Calculated properties

Within r2SCAN, cleavage along a (100) plane doped with S at Cu sites in Cu (space group Fm-3m, No. 225) (3.92 S atoms/nm² (1 per 4 primitive in-plane cells), charge-neutral supercell, cleavage plane between atomic layers 1.79 Å apart, S in the crystal prior to cleavage) (remark: estimated from the stress that remains) is found to have an expansion normal to the sheet of 0.12 Å.